Formula  Space group  System  Functional  Remark  Result
H-decorated N_O defect in the near-interface region of a-Al2O3 on bixbyite In2O3(001)  -  distance to interface 1: 7.2 Å, bixbyite In2O3 side  DFT (r2SCAN)  one site in one model; a lower electronic state wasn't relaxed; the defect moves or rebonds away from this site; an unsure charge correction; the passivant doesn't stay bonded at the defect; includes a wider rearrangement of the stack; its depth differs with its charge; not checked against measurements  binding energy (positive if bound) relative to interstitial H 7.3 Å into the bixbyite In2O3 (Fermi level at the VBM of bixbyite In2O3) -0.27 eV
zinc-blende ZnSe  F-43m, No. 216  aluminum–nitrogen complex (Al_Zn–N_Se), charge 0, C3v symmetry, local vibrational mode: the highest of 4, shared by the defect's Al and N  PBEsol at r2SCAN's lattice  -  harmonic mode frequency ω (64-site supercell, Brillouin zone sampled at one point) 661 1/cm
cubic diamond (C)  -  beryllium–germanium complex (Be_C–Ge_C), charge -1, spin 1/2, about C3v symmetry, nucleus: Be with 3 C at 1.61 Å and 1 Ge at 1.88 Å, part of the defect, 1.88 Å from the atom with the most spin  hybrid DFT (HSE06)  -  principal hyperfine value of Be-9, smallest in magnitude -18 MHz; intermediate-magnitude principal ⁹Be hyperfine value -18 MHz; largest-magnitude principal ⁹Be hyperfine value -31.6 MHz
β-Si3N4(0001) with 6.0 NH2 and 6.0 NH per nm²  -  band of the N-H stretch of hydrogen-bonded NH bonded to two Si (one mode per cell) at the reacting site after the step N-H* + HfBr4 → N-HfBr3* + HBr, 1.5 nm² cell  rev-vdW-DF2  the product may have lower forms  average length of the stretching bonds 1.047 Å
zinc-blende BP  F-43m, No. 216  barium dopant on a boron site  DD-RSH-CAM  a further charge may be stable; this method missed its lab check  q_min (lowest stable charge state) -1 e
monoclinic ZrO2  P21/c  Mn on Zr's site, charge +1, spin 2, about C1 symmetry, nucleus: O with 1 Mn at 2.05 Å and 3 Zr at 2.16 to 2.48 Å, 2.05 Å from the atom with the most spin  DD-PBE0 on HSE06 geometries  -  isotropic hyperfine parameter a for ¹⁷O 0.16 MHz; A_dip(¹⁷O) (A∥ = A_iso + 2A_dip) 1.82 MHz; e²qQ/h for ¹⁷O -3.43 MHz; net spin within the atom's Voronoi cell -0.003 electrons
VAl3  I4/mmm  D022 structure, in tension along [100], other stresses relaxed  DFT (r2SCAN)  run without spin, though a magnetic state lies lower at the highest stress; past the first instability in r2SCAN  V-Al bond length (most elongated bond of this type) under a tensile strain of 13.8% 3.022 Å; V-Al bond length (most elongated bond of this type) under a tensile strain of 15% 3.050 Å; V-Al bond length (most elongated bond of this type) under a tensile strain of 15.6% 3.065 Å; V-Al bond length (most elongated bond of this type) under a tensile strain of 16.2% 3.089 Å; V-Al bond length (most elongated bond of this type) under a tensile strain of 17.5% 3.171 Å
protonolysis reaction WBr5(g) + CH3CH2OH(g) → W(CH3CH2O)Br4(g) + HBr(g)  -  -  ωB97M-V//ωB97X-D3(BJ)  -  Eckart-barrier tunneling enhancement factor at the highest saddle point at 100 °C 1; Eckart-barrier tunneling enhancement factor at the highest saddle point at 200 °C 1; Eckart-barrier tunneling enhancement factor at the highest saddle point at 300 °C 1; Eckart-barrier tunneling enhancement factor at the highest saddle point at 400 °C 1
elementary step Si2Cl6* → SiCl2SiCl3* + Cl* on TaSi2(10-12) (Si termination) with CH3 pre-adsorbed at 6.5 per nm²  -  cell cross-section 1.53 nm^2  harmonic transition-state theory on RPBE//rev-vdW-DF2  the surface itself rearranges; the barrier may be too low, as DFT didn't follow the whole path; may be too fast, as any rise to the separated fragments isn't counted; the reactant is unbound in this method, so this means little  log₁₀ of the forward rate constant kf (s⁻¹) at 200 °C 2.3; log₁₀ of the forward rate constant kf (s⁻¹) at 300 °C 4.2; log₁₀ of the forward rate constant kf (s⁻¹) at 400 °C 5.6
Ta4N5  I4/m, No. 87  zinc dopant on a tantalum site, Δμi ≤ 0 and vacancy E_f ≥ 0 as the only bounds on the rich limits, no limits from other compounds  RPBE on r2SCAN geometries  not checked against measurements  solution energy of Zn under Ta-rich conditions, relative to bulk Zn 2.79 eV; solution energy of Zn under N-rich conditions, relative to bulk Zn 1.02 eV
α-cristobalite SiO2(101) with 4.9 single silanols per nm²  -  band of the Si-O stretch of OH bonded to Hf and Si (one mode per cell) at the reacting site before the step O-HfBr3* + NH3 → O-HfBr2(NH2)* + HBr (earlier: HfBr4 binds at O-H and loses Br as HBr), 1.6 nm² cell  HSE06-D3(BJ)  such values missed their lab check in r2SCAN+rVV10; less sure, as it couples to atoms that were held  ω_harm 833 1/cm
bare tetragonal SrTiO3(001), SrO-ended  -  ordered monolayer of the thiol C18H38S (R-SH → RS* + H*, R = octadecyl, H* on a surface anion)  optB88-vdW on rev-vdW-DF2 geometries  this kind of calculation missed its lab check; at one density or more, protons moved, so the layer isn't quite the equation's product  packing density with the lower energy per molecule (3.3 vs. 4.95) 3.30 molecules/nm²